Relaxed structures from a DFT study of interstitial Al in MgZnSe2 (P-4m2)

They can include metastable forms and reference structures, such as a clean host or a free molecule. Learned potentials proposed many of the starting structures, and made any amorphous part.

A periodic cell (AlMg12Se24Zn12, charge +3), relaxed in r2SCAN+rVV10:
49
Lattice="-4.0806 -8.1612 -5.8158 4.0806 -8.1612 5.8158 -8.1612 4.0806 5.8158" pbc="T T T"
Zn -2.065 -10.197 -2.897
Zn -6.374 -6.14 -2.743
Zn -2.028 -6.128 -2.741
Se -2.099 -12.235 -1.553
Se -6.096 -8.2 -1.573
Se -6.028 -4.082 -1.568
Se -2.05 -8.185 -1.514
Se -2.011 -4.068 -1.517
Mg -0.169 -12.108 0.007
Mg -8.095 -8.19 -0.007
Mg -4.094 -8.165 -0.009
Mg -7.983 -4.22 0.003
Mg -4.025 -4.145 0.012
Mg -0.007 -4.119 0.031
Mg -0.134 -0.156 -0.014
Mg -0.06 -8.138 0.051
Se 0.105 -14.297 1.423
Se -8.231 -2.033 1.43
Se -4.065 -10.195 1.517
Se -4.051 -6.163 1.549
Se -0.006 -6.121 1.544
Se -4.067 -2.053 1.46
Se 0.008 -2.09 1.537
Se -0.012 -10.168 1.557
Se -8.162 -6.184 1.561
Zn -6.124 -10.205 2.741
Zn -6.095 -5.834 2.717
Zn -2.053 -10.17 2.906
Zn 1.99 -10.2 2.942
Zn -2.007 -6.102 2.936
Zn 2.015 -6.106 2.908
Zn -2.047 -2.083 2.858
Zn -5.818 -2.046 3.085
Se -2.019 -8.151 4.278
Se 2.007 -8.147 4.259
Se -6.169 -4.065 4.338
Se -2.088 -4.067 4.276
Se -6.11 -0.008 4.33
Se -6.092 -12.153 4.398
Se -6.132 -8.263 4.412
Al -6.109 -10.205 5.822
Mg 0.004 -8.155 5.79
Mg -3.953 -7.987 5.83
Mg -4.076 -4.05 5.818
Mg -0.054 -4.019 5.761
Se -0.006 -6.076 7.287
Se -4.111 -2.032 7.346
Se -4.108 -6.039 7.404
Zn -2.029 -6.389 8.535

A periodic cell (AlMg12Se24Zn12, charge +1), relaxed in r2SCAN+rVV10 with forces of up to 0.11 eV/Å left:
49
Lattice="-4.0806 -8.1612 -5.8158 4.0806 -8.1612 5.8158 -8.1612 4.0806 5.8158" pbc="T T T"
Zn -6.158 -6.113 -2.888
Zn -1.997 -10.484 -2.805
Zn -1.996 -5.792 -2.799
Se -6.14 -8.153 -1.528
Se -2.015 -8.131 -1.535
Se -6.117 -4.062 -1.539
Se -2.032 -12.397 -1.439
Se -2.048 -3.901 -1.413
Mg -8.205 -4.103 -0.133
Mg -4.116 -8.151 -0.02
Mg -4.136 -4.064 0.055
Mg 0.034 -4.037 0.052
Se -4.055 -10.19 1.474
Se -0.01 -10.2 1.489
Se -4.06 -6.133 1.512
Se -0.012 -6.113 1.506
Se -4.093 -2.021 1.55
Se 0.01 -14.275 1.59
Se -8.122 -6.146 1.569
Se -8.127 -2.048 1.568
Se -0.013 -1.999 1.609
Al -10.212 -4.057 1.718
Zn -6.13 -10.193 2.791
Zn -2.041 -10.19 2.877
Zn -6.057 -6.163 2.931
Zn -2.034 -6.133 2.908
Zn -2.094 -2.064 2.955
Zn -6.082 -2.008 2.965
Se -6.132 -12.258 4.079
Se -6.114 -8.22 4.264
Se -2.038 -8.178 4.267
Se 2.018 -8.162 4.265
Se -6.097 -4.096 4.266
Se -2.039 -4.108 4.294
Se -6.14 0.041 4.301
Mg -8.104 -8.175 5.826
Mg -4.076 -8.201 5.775
Mg -0.013 -8.182 5.797
Mg -8.09 -4.069 5.81
Mg -4.078 -4.109 5.805
Mg -0.036 -4.105 5.843
Mg -4.096 0.001 5.799
Se -4.115 -6.17 7.291
Se 0.016 -6.158 7.318
Se -4.113 -2.044 7.287
Zn -2.058 -6.168 8.621
Zn -6.132 -6.066 8.662
Zn -6.129 -2.092 8.665
Mg -4.059 -4.07 11.484

A periodic cell (AlMg12Se24Zn12, charge -1), relaxed in r2SCAN+rVV10 with forces of up to 0.10 eV/Å left:
49
Lattice="-4.0806 -8.1612 -5.8158 4.0806 -8.1612 5.8158 -8.1612 4.0806 5.8158" pbc="T T T"
Zn -6.255 -6.069 -2.921
Zn -2.179 -5.859 -2.9
Se -6.294 -8.246 -1.757
Se -2.046 -12.344 -1.665
Se -6.328 -4.05 -1.506
Se -2.136 -3.886 -1.498
Se -2.564 -7.653 -1.274
Mg -0.277 -8.397 -0.345
Mg -4.024 -12.113 -0.086
Mg -0.089 -12.243 -0.044
Mg -4.236 -4.06 -0.044
Mg -0.09 -4.1 0.047
Mg -0.001 -0.013 -0.003
Mg -4.717 -7.858 0.209
Mg -8.396 -4.281 0.269
Se -7.294 -6.463 1.137
Se -4.124 -10.064 1.447
Se 0.056 -6.28 1.356
Se -0.117 -14.245 1.505
Se -0.085 -10.203 1.495
Se -4.227 -2.01 1.469
Se -8.238 -2.049 1.603
Se -0.092 -2.045 1.555
Se -3.884 -5.94 1.656
Al -10.322 -4.792 2.467
Zn -2.171 -2.15 2.781
Zn -6.094 -10.202 2.886
Zn -2.108 -10.208 2.893
Zn 1.963 -10.106 2.854
Zn -1.812 -6.131 2.886
Zn -6.181 -1.956 2.924
Zn -5.828 -6.03 3.09
Zn -8.606 -6.306 3.373
Se -6.146 -12.227 4.262
Se -6.105 -8.175 4.333
Se -2.046 -8.164 4.276
Se 2.021 -8.152 4.296
Se -2.011 -4.094 4.275
Se -6.124 -3.967 4.346
Se -6.249 0.085 4.283
Mg -4.166 -0.211 5.661
Mg -4.053 -8.217 5.844
Mg -0.022 -8.112 5.803
Mg -4.043 -4.113 5.796
Se -4.142 -6.14 7.31
Se -0.083 -6.021 7.254
Se -4.059 -2.11 7.328
Zn -6.154 -2.123 8.647
Zn -2.09 -6.057 8.669

A periodic cell (AlMg12Se24Zn12, charge -3), relaxed in r2SCAN+rVV10 with forces of up to 0.13 eV/Å left:
49
Lattice="-4.0806 -8.1612 -5.8158 4.0806 -8.1612 5.8158 -8.1612 4.0806 5.8158" pbc="T T T"
Zn -6.136 -6.045 -2.919
Se -2.222 -3.864 -1.777
Zn -1.512 -10.198 -1.592
Se -5.974 -8.167 -1.622
Se -6.179 -4.052 -1.481
Se -1.987 -12.607 -1.221
Se -1.845 -7.004 -1.128
Mg -0.314 -4.551 -0.363
Mg -4.087 -12.24 0.027
Mg -3.904 -7.923 -0.018
Mg -8.269 -4.079 0.008
Mg -4.007 -4.125 -0.041
Mg -12.092 -3.957 0.066
Se -0.248 -2.252 1.04
Se -8.212 -6.257 1.28
Se -3.971 -10.106 1.418
Se -8.112 -1.999 1.43
Se -4.048 -1.988 1.435
Se -0.06 -14.128 1.535
Se -0.017 -10.069 1.624
Se 0.137 -6.151 1.569
Se -4.188 -6.018 1.639
Al -10.488 -5.488 2.097
Zn -10.259 -3.069 2.275
Zn -2.044 -6.09 2.725
Zn -6.018 -10.147 2.799
Zn -6.084 -2.001 2.78
Zn -1.963 -2.029 2.766
Zn -2.028 -10.172 2.98
Zn 2.042 -9.972 2.981
Zn -7.304 -6.062 3.698
Se -6.109 -12.192 4.141
Se -1.94 -4.04 4.208
Se -6.009 -3.948 4.233
Se -6.204 -0.019 4.225
Se -6.042 -8.208 4.261
Se -1.991 -8.073 4.279
Se 2.175 -8.005 4.312
Mg -4.043 -0.08 5.585
Mg 0.088 -8.096 5.747
Mg -8.09 -4.14 5.709
Mg -3.991 -4.049 5.708
Mg -4.042 -8.116 5.777
Mg -8.027 -7.994 5.855
Se -3.988 -2.011 7.243
Se -4.119 -6.045 7.261
Se -0.061 -6.124 7.377
Zn -2.132 -6.129 8.696
Zn -6.009 -1.99 8.657

A periodic cell (AlMg12Se24Zn12, charge -2, atomic moments summing to 0.4 μB), relaxed in r2SCAN+rVV10 with forces of up to 0.12 eV/Å left:
49
Lattice="-4.0806 -8.1612 -5.8158 4.0806 -8.1612 5.8158 -8.1612 4.0806 5.8158" pbc="T T T"
Zn -6.108 -6.098 -2.936
Se -2.125 -4.083 -1.728
Zn -1.344 -9.817 -1.619
Se -5.985 -8.217 -1.65
Se -6.087 -4.042 -1.586
Se -2.095 -12.296 -1.341
Se -2.084 -7.469 -1.041
Mg -8.164 -4.012 -0.117
Mg 0.026 -12.161 0.04
Mg -3.993 -4.15 -0.048
Mg -4.125 -12.232 0.074
Mg -4.19 -7.942 0.193
Se -7.927 -6.257 1.038
Se -0.106 -2.183 1.179
Se -8.093 -2.018 1.437
Se -3.995 -2.015 1.42
Se -0.026 -14.243 1.501
Se -4.061 -10.131 1.513
Se 0.019 -10.099 1.569
Se 0.051 -6.031 1.59
Se -4.256 -5.952 1.714
Al -10.114 -5.55 1.842
Zn -10.195 -3.146 2.303
Zn -6.12 -10.133 2.847
Zn -2.115 -6.068 2.789
Zn -1.96 -2.09 2.812
Zn -6.045 -2 2.753
Zn -2.013 -10.138 2.917
Zn 2.033 -10.145 3.011
Zn -7.222 -6.006 3.521
Se -6.124 -12.202 4.156
Se -6.156 0.001 4.173
Se -6.142 -8.162 4.279
Se -2.039 -8.085 4.275
Se 2.088 -8.054 4.263
Se -1.999 -4.047 4.282
Se -6.037 -3.893 4.281
Mg -4.04 -0.189 5.526
Mg -8.305 -0.204 5.553
Mg 0.036 -8.113 5.75
Mg -8.099 -12.167 5.787
Mg -4.102 -8.123 5.779
Mg -4.04 -4.049 5.788
Mg -8.029 -3.983 5.853
Se -4.128 -6.078 7.294
Se -4.084 -1.999 7.304
Se -0.028 -6.135 7.358
Zn -2.1 -6.104 8.659
Zn -6.101 -1.919 8.749

A periodic cell (AlMg12Se24Zn12, atomic moments summing to 0.4 μB), relaxed in r2SCAN+rVV10 with forces of up to 0.15 eV/Å left:
49
Lattice="-4.0806 -8.1612 -5.8158 4.0806 -8.1612 5.8158 -8.1612 4.0806 5.8158" pbc="T T T"
Zn -6.262 -6.047 -2.935
Zn -2.147 -5.857 -2.852
Se -6.228 -8.219 -1.768
Se -1.951 -12.315 -1.587
Se -6.281 -4.036 -1.522
Se -2.12 -3.879 -1.481
Se -2.44 -7.704 -1.242
Mg -4.036 -12.091 -0.089
Mg 0.001 -12.254 0.025
Mg -0.213 -8.129 -0.035
Mg -4.214 -4.062 -0.026
Mg -0.049 -4.031 0.015
Mg -4.62 -7.9 0.187
Mg -8.32 -4.284 0.181
Se -7.269 -6.488 1.093
Se -0.073 -10.171 1.483
Se -4.106 -10.076 1.467
Se 0.066 -6.095 1.498
Se -4.253 -2.023 1.49
Se -0.146 -1.985 1.521
Se -0.085 -14.25 1.557
Se -8.272 -2.113 1.591
Se -3.893 -5.957 1.663
Al -10.471 -4.764 2.455
Zn -2.208 -2.126 2.795
Zn -6.086 -10.231 2.881
Zn -2.089 -10.177 2.9
Zn 1.975 -10.107 2.857
Zn -8.927 -6.516 2.864
Zn -6.228 -2.031 2.917
Zn -1.869 -6.091 2.969
Zn -5.844 -6.1 3.084
Se -6.142 -12.259 4.264
Se -6.104 -8.201 4.324
Se -2.046 -8.153 4.295
Se 2.002 -8.137 4.286
Se -6.248 -4.061 4.338
Se -2.053 -4.043 4.307
Se -6.223 0.039 4.25
Mg -4.122 -0.263 5.597
Mg -4.061 -8.256 5.845
Mg -0.026 -8.122 5.825
Mg -4.127 -4.152 5.789
Se -0.073 -6.01 7.239
Se -4.146 -6.174 7.308
Se -4.053 -2.126 7.311
Zn -2.086 -6.081 8.649
Zn -6.075 -2.09 8.693
Mg -4.106 -4.035 11.591

A periodic cell (AlMg12Se24Zn12, charge +2, atomic moments summing to 0.6 μB), relaxed in r2SCAN+rVV10 with forces of up to 0.13 eV/Å left:
49
Lattice="-4.0806 -8.1612 -5.8158 4.0806 -8.1612 5.8158 -8.1612 4.0806 5.8158" pbc="T T T"
Zn -2.053 -10.197 -2.911
Zn -6.253 -6.145 -2.833
Zn -2.039 -6.127 -2.779
Se -2.097 -12.235 -1.55
Se -6.052 -4.08 -1.559
Se -6.114 -8.189 -1.541
Se -2.048 -8.181 -1.519
Se -2.023 -4.069 -1.528
Mg -0.152 -12.117 0.002
Mg -8.134 -8.179 -0.004
Mg -4.094 -8.159 -0.004
Mg -0.024 -8.136 0.018
Mg -7.997 -4.211 0.012
Mg -4.044 -4.111 0.01
Mg 0.004 -4.108 0.007
Mg -0.126 -0.142 -0.012
Se 0.008 -14.293 1.475
Se -4.075 -10.199 1.523
Se -0.018 -10.164 1.545
Se -4.056 -6.14 1.528
Se -0.002 -6.117 1.529
Se 0 -2.086 1.537
Se -8.161 -2.033 1.486
Se -4.061 -2.046 1.488
Se -8.155 -6.172 1.56
Zn -6.121 -10.202 2.799
Zn -6.086 -5.994 2.836
Zn -2.056 -10.181 2.909
Zn 2.01 -10.204 2.913
Zn -2.019 -6.098 2.911
Zn 2.021 -6.112 2.901
Zn -2.047 -2.067 2.89
Zn -5.948 -2.043 3.004
Se 2.008 -8.156 4.257
Se -2.013 -8.147 4.268
Se -6.147 -4.075 4.312
Se -2.076 -4.076 4.287
Se -6.115 -0.003 4.307
Se -6.095 -12.247 4.351
Se -6.122 -8.16 4.359
Al -6.112 -10.202 5.818
Mg 0.003 -8.161 5.804
Mg -3.948 -8.009 5.827
Mg -4.086 -4.057 5.815
Mg -0.045 -4.056 5.79
Se -0.005 -6.104 7.304
Se -4.097 -6.06 7.382
Se -4.096 -2.035 7.354
Zn -2.026 -6.245 8.646

A periodic cell (AlMg12Se24Zn12, charge +2, atomic moments summing to 0.4 μB), relaxed in r2SCAN+rVV10:
49
Lattice="-4.0806 -8.1612 -5.8158 4.0806 -8.1612 5.8158 -8.1612 4.0806 5.8158" pbc="T T T"
Zn -2.135 -10.097 -2.927
Zn -2.124 -6.089 -2.945
Zn -6.134 -6.259 -2.749
Se -2.13 -8.108 -1.553
Se -2.114 -4.086 -1.561
Se -6.223 -4.034 -1.608
Se -6.221 -8.25 -1.489
Se -2.117 -12.227 -1.429
Mg -4.151 -4.053 -0.064
Mg -0.049 -4.079 -0.062
Mg -4.135 -8.222 -0.014
Mg -0.082 -8.169 -0.039
Mg -8.248 -4.112 0.005
Mg -2.348 -12.151 1.345
Se -4.197 -6.119 1.411
Se -0.157 -14.199 1.472
Se -4.114 -10.287 1.465
Se -0.188 -10.269 1.485
Se -0.071 -6.113 1.488
Se -8.246 -2.057 1.501
Se -4.173 -2.049 1.51
Se -0.054 -2.046 1.498
Se -8.249 -6.136 1.554
Zn -2.19 -6.061 2.754
Zn -2.095 -2.019 2.811
Zn -6.149 -10.262 2.854
Zn 1.933 -10.257 2.866
Zn 1.963 -6.212 2.883
Zn -6.169 -6.06 2.863
Zn -6.218 -2.043 2.903
Zn -2.244 -9.92 3.009
Se -6.015 -8.166 4.142
Se -6.173 0.027 4.227
Se -6.196 -12.225 4.296
Se 1.979 -8.233 4.252
Se -2.08 -7.986 4.333
Se -6.182 -4.075 4.287
Se -2.118 -4.051 4.258
Al -0.154 -5.206 4.944
Mg -7.942 -8.15 5.651
Mg -4.118 -8.166 5.835
Mg -0.01 -8.184 5.816
Mg 3.996 -8.161 5.793
Mg -4.164 -4.059 5.839
Mg -4.206 -0.002 5.837
Se -4.191 -6.112 7.314
Se -0.048 -6.024 7.323
Se -4.149 -2.03 7.364
Zn -2.224 -6.069 8.75

A periodic cell (AlMg12Se24Zn12, charge +2, atomic moments summing to 0.5 μB), relaxed in r2SCAN+rVV10 with forces of up to 0.10 eV/Å left:
49
Lattice="-4.0806 -8.1612 -5.8158 4.0806 -8.1612 5.8158 -8.1612 4.0806 5.8158" pbc="T T T"
Zn -6.138 -6.161 -2.903
Zn -2.008 -10.53 -2.754
Zn -1.982 -5.774 -2.728
Se -2.021 -8.149 -1.556
Se -6.025 -4.086 -1.605
Se -6.147 -8.152 -1.511
Se -2.029 -12.434 -1.41
Se -2.018 -3.863 -1.401
Mg -8.082 -4.099 -0.208
Mg -4.134 -8.167 0.003
Mg -4.104 -4.064 0.059
Se -4.062 -10.206 1.493
Se -0.009 -10.215 1.473
Se -8.215 -6.067 1.546
Se -4.088 -6.134 1.507
Se -0.038 -6.1 1.5
Se -8.205 -2.117 1.548
Se -4.093 -2.014 1.539
Se 0.103 -14.367 1.581
Se 0.061 -1.928 1.6
Al -10.208 -4.06 1.768
Zn -6.122 -10.192 2.825
Zn -2.033 -10.178 2.866
Zn -6.089 -6.124 2.919
Zn -2.062 -6.137 2.911
Zn -6.088 -2.05 2.949
Zn -2.094 -2.028 2.954
Se -6.126 -12.253 4.198
Se -6.133 -8.185 4.239
Se 1.946 -8.155 4.232
Se -2.072 -8.182 4.272
Se -6.094 -4.094 4.273
Se -2.022 -4.086 4.257
Se -6.146 0.006 4.274
Mg -8.084 -8.2 5.832
Mg -4.112 -8.186 5.774
Mg -0.056 -8.164 5.804
Mg -8.078 -4.067 5.82
Mg -4.049 -4.094 5.792
Mg -0.05 -4.105 5.845
Mg -4.122 0 5.799
Mg -8.096 0.056 5.874
Se -4.083 -6.154 7.3
Se 0.021 -6.145 7.338
Se -4.097 -2.04 7.305
Zn -6.124 -6.056 8.632
Zn -6.139 -2.086 8.637
Zn -2.042 -6.163 8.661
Mg -4.162 -4.079 11.426

A periodic cell (AlMg12Se24Zn12, atomic moments summing to 0.4 μB), relaxed in r2SCAN+rVV10 with forces of up to 0.16 eV/Å left:
49
Lattice="-4.0806 -8.1612 -5.8158 4.0806 -8.1612 5.8158 -8.1612 4.0806 5.8158" pbc="T T T"
Zn -5.044 -6.499 -3.053
Se -2.049 -12.244 -1.583
Se -6.004 -8.229 -1.607
Se -1.982 -8.208 -1.511
Se -2.139 -4.062 -1.5
Mg -8.1 -8.023 -0.12
Mg -4.04 -8.162 -0.009
Mg -4.247 -4.032 -0.049
Mg -8.586 -3.858 0.139
Mg -0.192 -12.43 0.199
Se -8.155 -6.016 1.446
Se -4.148 -10.15 1.544
Se -0.041 -6.167 1.473
Se -4.141 -6.084 1.455
Se 0.051 -2.12 1.462
Se -4.003 -1.987 1.467
Se -0.09 -10.243 1.585
Se -7.984 -1.883 1.62
Al -2.374 -12.806 2.373
Zn -2.09 -5.998 2.817
Zn -1.975 -2.071 2.828
Zn 1.94 -10.168 2.93
Zn -6.233 -10.098 2.883
Zn -2.119 -9.867 2.941
Zn -10.149 -6.14 2.851
Zn -6.146 -6.105 2.894
Zn -5.952 -2.005 2.922
Zn -9.914 -2.031 3.062
Se -6.189 -12.268 4.06
Se -2.072 -4.029 4.245
Se -6.288 -8.105 4.308
Se 1.965 -8.095 4.253
Se -2.119 -7.913 4.322
Se -6.098 -4.062 4.261
Se -6.117 0.041 4.271
Se -2.371 -11.735 4.542
Mg -0.02 -4.005 5.73
Mg -4.21 -8.12 5.783
Mg -0.044 -8.078 5.807
Mg -8.105 -4.164 5.819
Mg -4.086 -4.035 5.804
Mg -8.181 -0.069 5.763
Se -7.337 -10.539 6.96
Se -4.121 -1.928 7.228
Se -4.254 -6.082 7.306
Se -0.189 -6.029 7.294
Zn -2.211 -6.173 8.609
Zn -6.141 -1.989 8.63
Mg -4.084 -4.313 11.411

A periodic cell (AlMg12Se24Zn12, atomic moments summing to 0.4 μB), relaxed in r2SCAN+rVV10 with forces of up to 0.12 eV/Å left:
49
Lattice="-4.0806 -8.1612 -5.8158 4.0806 -8.1612 5.8158 -8.1612 4.0806 5.8158" pbc="T T T"
Zn -6.213 -6.054 -2.985
Zn -2.14 -6.094 -2.945
Se -2.055 -12.203 -1.571
Se -6.072 -8.032 -1.574
Se -6.247 -4.1 -1.565
Se -2.022 -8.121 -1.535
Se -2.135 -4.095 -1.528
Mg -4.213 -4.127 -0.071
Mg -4.067 -8.086 -0.033
Mg -0.034 -8.103 0.039
Mg -8.297 -4.16 -0.022
Mg -0.23 -3.882 0.218
Se -4.061 -10.184 1.376
Se -0.081 -14.191 1.472
Se -0.045 -10.169 1.512
Se -7.92 -6.201 1.461
Se -8.311 -2.116 1.491
Se -3.973 -6.117 1.562
Se 0.035 -6.085 1.572
Se -4.407 -2.148 1.55
Al -2.387 -3.394 2.296
Zn -6.072 -10.147 2.742
Zn -1.014 -1.512 2.707
Zn -2.097 -10.288 2.848
Zn 1.966 -10.246 2.923
Zn -5.992 -6.154 2.92
Zn -9.855 -6.071 2.939
Zn -1.945 -6.384 2.973
Zn -6.376 -2.056 2.984
Se -6.07 -12.186 4.046
Se -2.045 -8.358 4.331
Se -6.113 -8.2 4.253
Se 2.016 -8.181 4.291
Se -6.197 -4.125 4.306
Se -6.298 -0.029 4.342
Se -2.21 -4.457 4.486
Mg -8.061 -11.967 5.572
Mg -4.127 -0.047 5.684
Mg -4.112 -8.229 5.814
Mg -8.165 -8.084 5.767
Mg -0.03 -4.125 5.763
Mg 0.001 -8.273 5.855
Mg -4.255 -4.157 5.925
Se -7.366 2.394 6.946
Se -0.08 -6.181 7.292
Se -4.097 -2.03 7.286
Se -4.179 -6.221 7.372
Zn -2.118 -6.203 8.709
Zn -6.087 -2.04 8.727

A periodic cell (AlMg12Se24Zn12, charge -1), relaxed in r2SCAN+rVV10:
49
Lattice="-4.0806 -8.1612 -5.8158 4.0806 -8.1612 5.8158 -8.1612 4.0806 5.8158" pbc="T T T"
Se -3.908 -6.24 -4.124
Zn -6.081 -6.166 -2.975
Zn -2.057 -9.998 -2.913
Se -2.19 -12.051 -1.666
Se -2.052 -4.048 -1.629
Se -6.088 -8.171 -1.536
Se -6.153 -4.133 -1.546
Se -1.853 -8.146 -1.375
Mg -0.256 -12.739 -0.177
Mg -8.132 -8.157 -0.029
Mg -4.023 -8.166 -0.041
Mg -8.121 -4.07 0.02
Mg -4.072 -4.024 -0.044
Mg -12.039 -4.094 0.066
Se -0.639 -10.657 1.284
Se -0.162 -6.12 1.428
Se -4.36 -10.207 1.469
Se -8.195 -6.121 1.504
Se -4.183 -6.111 1.465
Se -0.008 -2.058 1.495
Se -8.101 -2.026 1.519
Se -4.081 -2.03 1.531
Zn 1.851 -5.828 2.736
Zn -6.297 -10.193 2.936
Zn -2.417 -10.236 2.924
Zn -6.185 -6.15 2.913
Zn -2.17 -6.111 2.858
Zn -6.089 -2.054 2.932
Zn -2.044 -2.026 2.881
Zn -10.039 -2.092 3.037
Al 0.638 -10.215 3.314
Se -2.19 -8.147 4.236
Se -2.033 -4.085 4.227
Se -6.025 -12.261 4.257
Se -6.246 -8.178 4.348
Se -6.119 -4.119 4.287
Se -6.096 0.001 4.291
Se 2.338 -7.384 4.576
Mg 0.115 -8.375 5.487
Mg -4.043 -4.133 5.745
Mg -8.199 0.023 5.733
Mg -0.028 -4.127 5.811
Mg -4.163 -8.097 5.868
Mg -7.891 -4.359 6.166
Se 0.103 -6.248 7.217
Se -4.188 -2.057 7.278
Se -3.884 -6.073 7.369
Zn -5.851 -4.592 8.152
Zn -1.843 -6.149 8.656

A periodic cell (AlMg12Se24Zn12, charge -1), relaxed in r2SCAN+rVV10:
49
Lattice="-4.0806 -8.1612 -5.8158 4.0806 -8.1612 5.8158 -8.1612 4.0806 5.8158" pbc="T T T"
Zn -6.379 -6.223 -3.019
Se -1.951 -8.025 -1.654
Se -6.383 -4.182 -1.712
Se -2.041 -12.183 -1.562
Se -6.159 -8.148 -1.503
Se -2.406 -3.602 -1.12
Mg -4.033 -8.009 -0.138
Mg -8.467 -4.274 -0.124
Mg -0.028 -12.276 -0.008
Mg -0.184 -3.991 0.075
Mg -4.754 -3.835 0.235
Se -7.205 -2.436 1.191
Se -4.122 -10.113 1.36
Se -0.302 -14.273 1.493
Se -0.081 -10.188 1.498
Se -8.07 -6.244 1.522
Se -0.045 -6.099 1.502
Se -4.1 -6.034 1.479
Se 0.105 -1.959 1.553
Se -3.87 -1.935 1.703
Al -9.933 -2.882 1.768
Zn -6.159 -10.231 2.742
Zn -9.967 -0.696 2.731
Zn -2.167 -10.237 2.855
Zn -6.048 -6.255 2.932
Zn -10.092 -6.055 2.889
Zn -2.075 -6.136 2.897
Zn 2.007 -6.048 2.881
Zn 1.88 -9.992 2.988
Zn -1.848 -2.042 2.982
Zn -5.847 -2.076 3.134
Se -6.251 -12.363 3.941
Se -2.114 -8.196 4.242
Se -6.113 -8.322 4.302
Se 2.069 -8.005 4.321
Se -2.028 -4.122 4.314
Se -6.06 -4.207 4.355
Se -6.278 -0.016 4.355
Mg -7.98 -12.166 5.802
Mg -0.032 -8.254 5.752
Mg -8.153 -4.06 5.786
Mg 0.02 -4.097 5.801
Mg -4.145 -0.065 5.786
Mg -4.11 -8.52 5.93
Mg -4.043 -4.258 5.87
Se -0.206 -6.2 7.212
Se -4.305 -6.36 7.323
Se -4.16 -2.12 7.252
Zn -2.217 -6.297 8.569

A periodic cell (AlMg12Se24Zn12, charge +2, atomic moments summing to 0.5 μB), relaxed in r2SCAN+rVV10 with forces of up to 0.12 eV/Å left:
49
Lattice="-4.0806 -8.1612 -5.8158 4.0806 -8.1612 5.8158 -8.1612 4.0806 5.8158" pbc="T T T"
Zn -6.138 -6.042 -3.021
Se -2.015 -12.233 -1.563
Se -2.067 -8.136 -1.556
Se -6.238 -4.06 -1.608
Se -2.056 -4.072 -1.613
Se -6.107 -7.934 -1.426
Mg -4.191 -4.065 -0.225
Mg -4.007 -12.215 -0.025
Mg -8.189 -8.13 0.037
Mg -4.025 -8.092 0.033
Mg -0.045 -8.147 -0.027
Mg -8.233 -4.061 -0.027
Se -0.008 -14.292 1.476
Se -4.129 -10.168 1.474
Se -0.016 -10.187 1.48
Se -8.174 -6.079 1.514
Se -0.057 -6.052 1.531
Se -0.044 -2.095 1.53
Se -8.154 -2.045 1.509
Se -4.027 -5.997 1.577
Se -3.99 -2.111 1.558
Al -2.067 -4.05 1.737
Zn -2.071 -10.236 2.794
Zn -10.21 -2.055 2.843
Zn -6.15 -10.208 2.888
Zn -10.164 -6.107 2.928
Zn -6.183 -6.097 2.936
Zn -6.148 -2.07 2.892
Zn -2.011 -6.429 3.049
Zn -1.985 -1.679 3.055
Se -6.109 -8.156 4.237
Se 2.021 -8.161 4.231
Se -2.031 -4.054 4.236
Se -6.029 0.01 4.187
Se -6.164 -12.247 4.254
Se -6.154 -4.059 4.288
Se -2.043 -8.342 4.38
Mg -8.079 0.004 5.6
Mg -8.133 -8.157 5.777
Mg -4.138 -8.168 5.828
Mg 0.059 -8.187 5.809
Mg 4.044 -8.163 5.763
Mg -4.138 -4.076 5.801
Se -4.075 -6.112 7.298
Se -0.018 -6.119 7.263
Se -4.096 -2.039 7.303
Zn -6.126 -6.092 8.645
Zn -2.037 -6.079 8.659
Zn -6.092 -2.025 8.72

A periodic cell (AlMg12Se24Zn12, charge +2, atomic moments summing to 0.5 μB), relaxed in r2SCAN+rVV10 with forces of up to 0.16 eV/Å left:
49
Lattice="-4.0806 -8.1612 -5.8158 4.0806 -8.1612 5.8158 -8.1612 4.0806 5.8158" pbc="T T T"
Mg -4.039 -8.096 -5.646
Zn -2.042 -10.189 -2.88
Zn -6.074 -6.108 -2.839
Se -2.083 -12.254 -1.55
Se -6.186 -8.14 -1.496
Se -2.123 -8.136 -1.523
Se -6.119 -4.065 -1.494
Se -1.986 -3.991 -1.514
Mg -0.065 -8.163 -0.063
Mg -4.1 -12.186 -0.022
Mg -8.208 -8.105 0.037
Mg -4.146 -8.135 0.031
Mg -8.158 -4.086 0.021
Mg -4.106 -4.031 0.063
Mg -0.009 -4.222 0.276
Se -0.25 -10.217 1.428
Se -4.154 -10.188 1.535
Se -4.098 -6.092 1.536
Se 0.025 -14.201 1.582
Se -0.043 -6.274 1.636
Se -8.188 -6.091 1.559
Se -8.17 -2.05 1.551
Se -4.099 -2.01 1.586
Se -0.043 -2.049 1.596
Zn 1.664 -10.158 2.738
Zn -6.167 -10.139 2.895
Zn -6.134 -6.098 2.911
Zn 2.039 -6.118 2.913
Zn -10.173 -2.055 2.915
Zn -6.145 -2.074 2.915
Zn -2.19 -10.19 2.971
Zn -2.121 -6.138 2.966
Zn -2.091 -2.037 2.993
Al -8.25 1.923 4.099
Se -6.153 -12.247 4.275
Se -2.062 -8.165 4.345
Se 2.102 -8.236 4.285
Se -6.13 -8.134 4.305
Se -6.14 -4.075 4.323
Se -2.078 -4.099 4.324
Se -6.234 0.061 4.291
Mg -8.202 -8.188 5.752
Mg -4.108 -8.208 5.835
Mg 0 -8.21 5.813
Mg -4.105 -4.019 5.836
Se 0.156 -6.113 7.251
Se -4.125 -2.004 7.35
Se -4.118 -6.122 7.413
Zn -1.724 -6.07 8.65
